DFT results

Task: estimate the r2SCAN+rVV10//rev-vdW-DF2 result for cyclo[CH2CH2CH2CH2CH]* → cyclo[CH2CH2CH2CHCH]* + H* on Rh(100) (remark: the same calculation in rev-vdW-DF2 missed its lab check).
Answer: activation energy (Ea) relative to the adsorbed reactant state 0.17 eV

Q: What does rev-vdW-DF2 give for the reaction Ru(cymene)(chd)* → Ru(cymene)* + chd* on Ru(0001) precovered with 5.0 O per nm² (1.59 nm² cell, chd: 1,3-cyclohexadiene, cymene: p-cymene) (remark: this method missed its lab check on clean surfaces' barriers; the barrier may be too high, as the path starts above the reactants' lowest state; the path may rise further; only an estimate, as no saddle converged)?
A: The activation energy (Ea) relative to the adsorbed reactant state is 1.42 eV.